DFT results

According to r2SCAN (CP2K, on a learned potential's structure), Si migration along the Si¹⁺–Ge–O path with Ge substituting for Si¹⁺ at the Si(111)/SiO2 interface (model A, entry 16, Si–Si = 2.30 Å, ∠Si–O–Si = 135°) has an E_form vs. the atom in crystalline Si of 0.912 eV and a net energy change on hopping of 0.249 eV.
At the PET-MAD (a learned potential) level, phosphorus diffusion along the Si²⁺-O-Si³⁺ bridge (site 19, bond angle 148°) in model B of the SiO2/Si(001) interface at a strain of -1.2% shows an E_form vs. the atom in crystalline Si of 4.53 eV and a net energy change on hopping of 0.836 eV.
According to PET-MAD (a learned potential), the Ar hop via O-Si⁴⁺-O (Si(111)/SiO2 interface, model A, around site 7, ∠Si-O-Si 131°/127°, strain -2.4%) has an E_form vs. the atom in crystalline Si of -6.51 eV and a net energy change on hopping of 0.708 eV.
At the DFT-HSE06 level, the SiO2/Si(110) interface (structure D) with Ge moving from O via Si⁴⁺ to O-site Se (around site 12, Si-O-Si bridge angles 128° and 127°) shows an E_form vs. the atom in crystalline Si of 3.51 eV and a net energy change on hopping of -0.542 eV.
According to PET-MAD (a learned potential), Si migration along the Si⁰-Si²⁺-O path at the Si(110)/SiO2 interface (model D, entry 25, Si-Si bond length 2.35 Å, Si-O-Si bond angle 134°) has an E_form vs. the atom in crystalline Si of 2.56 eV and a net energy change on hopping of 0.823 eV.
At the DFT-HSE06 level, Ge hopping along O-Si⁴⁺-O at a Si(001)/SiO2 interface, model A (around 18: Si-O-Si 144° and 154°) shows an E_form vs. the atom in crystalline Si of 2.91 eV and a migration energy barrier of 1.44 eV.
At the DFT-HSE06 level, the B hop at the Si(110)-SiO2 interface (model A, entry 29, path Si1+ → Si1+ → O, Si-Si = 2.38 Å, Si-O-Si = 143 deg) shows an E_form vs. the atom in crystalline Si of 2.40 eV, a net energy change on hopping of -0.147 eV and a migration energy barrier of 1.28 eV.
At the PET-MAD (a learned potential) level, the Si⁰→Si³⁺→O jump of beryllium in model E of the Si(111)/SiO2 interface (entry 33: Si-Si distance 2.43 Å, Si-O-Si angle 131°) shows an E_form vs. the atom in crystalline Si of 1.52 eV and a migration energy barrier of 0.0322 eV.
At the PET-MAD (a learned potential) level, a single arsenic diffusion step following the S–Si⁴⁺–O route around site 27 in model D of the Si(111)–SiO2 boundary (substitutional S at one O position, 148° and 131° Si–O–Si angles) shows an E_form vs. the atom in crystalline Si of 3.63 eV and a net energy change on hopping of 0.463 eV.
At the PET-MAD (a learned potential) level, the Xe hop via O-Si⁴⁺-O (Si(111)/SiO2 interface, model A, around site 5, ∠Si-O-Si 124°/117°, strain -10.0%) shows an E_form vs. the atom in crystalline Si of -6.25 eV and a net energy change on hopping of -0.840 eV.
At the PET-MAD (a learned potential) level, S hopping along Si⁴⁺-O-Si⁴⁺ in amorphous SiO2, model E (across 38: Si-O-Si 145°) shows an E_form vs. the atom in crystalline Si of 3.27 eV and a migration energy barrier of 0.477 eV.
According to PET-MAD (a learned potential), B hopping along Si²⁺-O-Ge(for Si³⁺) at a Si(001)/SiO2 interface, model B (across 19: Si-O-Si 148°) at -1.2% strain has an E_form vs. the atom in crystalline Si of 2.35 eV and a net energy change on hopping of -0.278 eV.
According to HSE06 (CP2K, on a learned potential's structure), Sb hop along Si(III)-O-Si(IV) (thick rough SiO2/Si(001) interface, model E, across site 7, θ(Si-O-Si) = 129°, strain ε = +4.0%) has an E_form vs. the atom in crystalline Si of 1.51 eV and a migration energy barrier of 1.24 eV.
According to PET-MAD (a learned potential), the O–Si⁴⁺–O hop of Se around site 105 (∠Si–O–Si = 144° and 167°) in a-SiO2 with one V_O at strain ε = +1.0% has an E_form vs. the atom in crystalline Si of 2.21 eV and a net energy change on hopping of -0.752 eV.
According to PET-MAD (a learned potential), gallium diffusing along Si³⁺–O–Si⁴⁺ bridge 33 (bond angle 149°) in SiO2/Si(111) interface model A strained by -3.8% has an E_form vs. the atom in crystalline Si of 4.39 eV and a net energy change on hopping of 0.710 eV.
According to HSE06 (VASP, on a learned potential's structure, mesh: 2), Si hopping along C(for Si²⁺)-NH(for O)-Si⁴⁺ at a Si(001)/SiO2 interface, model A (across 19: Si-O-Si 144°) has an E_form vs. the atom in crystalline Si of 2.09 eV and a net energy change on hopping of 1.43 eV.